| Formula | System | Theory | Remark | Gibbs free energy increase at 25 °C between the two points that define the ωB97M-V barrier [kJ/mol] |
|---|---|---|---|---|
| the aqueous cleavage of the Ge-Ge bond of Ge(OH)3-GeH3 (a cluster model of germanium) by OH⁻ | 3 further explicit waters, etchant at 1 mol/L, associative path | B3LYP-D4/C-PCM | this method missed its lab check; ωB97M-V's barriers for Ge and SiGe are far above those from measured etch rates | 87.7 |
| aqueous cleavage of the Si-H bond of Si(OSiH3)(SiH3)(OH)-H (a cluster model of silicon with oxygen) by water | associative pathway in pure water, 3 extra explicit H2O | B3LYP-D4/C-PCM | this method missed its lab check | 99.6 |